Computed values

HSE predicts that Al2In2N3As [Pm] has a V/N of 15.2 A^3/atom. r²SCAN predicts that In3Al2AsSb4 [R3m] (-1.5% biaxial strain in the (0001) plane) has a unit-cell parameter a of 4.400 Å, a lattice parameter c of 55.10 Å, a crystal density of 5.179 g/cm3, a mean NN distance of 2.668 Å, a shortest In–X distance (X in the first shell) of 2.678 Å and a distance from indium to the furthest atom in its first coordination sphere of 2.827 Å.